Calculated properties

Task: estimate the rev-vdW-DF2 result for HBr* decomposition into Br* and H* on the Si-terminated (112) surface of the tetragonal polymorph of MoSi2 precovered with 6.5 Br atoms per nm² (cell cross-section 1.24 nm^2) (remark: the layer has a lower arrangement that the search missed; the surface itself rearranges).
Answer: Br-H distance in the transition state (breaking bond) 1.67 Å, magnitude of the transition state's imaginary frequency (rigid slab) 563 cm-1, net Bader charge on the adsorbate in the transition state -0.25 e and zero-point correction to the forward barrier -0.09 eV